DFT-PBEsol run on Pb2CN2Br2 (space group C2/m) finished: theoretical bandgap energy = 2.24 eV
DFT-PBEsol run on MnCo2Al3 (space group P4/mmm), neutral Al vacancy (14-fold site), 24-atom cell finished: average displacement of first-nearest-neighbor atoms away from the defect site = -0.030 Å, displacement d_max of the most displaced host atom = 0.058 Å
PET-OMat-S (machine-learned potential) run on OsK2Br6 (space group C2/m), (110) surface, d_slab = 11.7 Å finished: surface formation energy = 0.04 J/m^2
WC run on hexagonal VB2, Ni_V, on 1 of 8 sublattice sites finished: mean density of states in a window of roughly ±0.4 eV centred on EF = 0.397 states/eV per atom